Computed values

TaMo7 (space group Cmmm) | r2SCAN | ρ × λ (worst axis) 7.79 ×10⁻¹⁶ Ω m²
PtUSe4 (space group P2/m) | r2SCAN+rVV10 | ρ × λ (worst axis) 129 ×10⁻¹⁶ Ω m²
Rh2GaSi (space group P4/mmm) | r2SCAN | ρ × λ (worst axis) 17.6 ×10⁻¹⁶ Ω m²
Li8HgAl2 (space group R-3m) | r2SCAN | ρ × λ (worst axis) 13.7 ×10⁻¹⁶ Ω m²
Ca3Au4Si2 (space group C2/m) | r2SCAN | ρ × λ (worst axis) 50.2 ×10⁻¹⁶ Ω m²
ZrTa3B4 (space group Pmm2) | r2SCAN | ρ × λ (worst axis) 33.2 ×10⁻¹⁶ Ω m²
YAu3Al2 (space group Cmmm) | r2SCAN | ρ × λ (worst axis) 14.4 ×10⁻¹⁶ Ω m²
U2Ni2Sn (space group P4/mbm) | r2SCAN | ρ × λ (worst axis) 31.7 ×10⁻¹⁶ Ω m²
Nb4GeC2Sb (space group P-6m2) | r2SCAN | ρ × λ (worst axis) 12.9 ×10⁻¹⁶ Ω m²
Rb3U3TiS8 (space group R-3m) | r2SCAN+rVV10 | ρ × λ (worst axis) 860 ×10⁻¹⁶ Ω m² | current spin polarization 100 %
La6Sb2Te3S (space group C2/m) | r2SCAN+rVV10 | ρ × λ (worst axis) 58.0 ×10⁻¹⁶ Ω m²
Sr2Cu4GeSi3 (space group P-4m2) | r2SCAN | ρ × λ (worst axis) 19.4 ×10⁻¹⁶ Ω m²